compound & space group & system & theory & result \\
\hline
cubic boron monophosphide & - & (001) in-plane biaxial strain of +3%, no out-of-plane cell relaxation & GFN1-xTB (tight binding) & energy relative to the unstrained cell 24.95 meV/atom; mean in-plane stress, positive in tension 10.46 GPa \\
Hf2SnSiO8 & I-4m2 & +2% biaxial strain in the (100) plane, other dimensions held & PBE & electron effective mass 0.56 m_e \\
K$_{3}$Sb$_{2}$Cl$_{9}$ & P321 & - & LDA & volume 28.9 Å³/atom \\
MnAg$_{2}$Sn & Fm-3m & - & PBEsol & volume 17.7 Å³/atom \\